Calculated properties

Crystal & Symmetry & Method & Calculated energy band gap [eV] \\
\hline
intermetallic Co$_{3}$Pt$_{3}$Ni$_{2}$ & Fmmm & HSEsol & 0.0 \\
AgSb$_{3}$O$_{6}$ & P2/m & HSE06 & 2.1 \\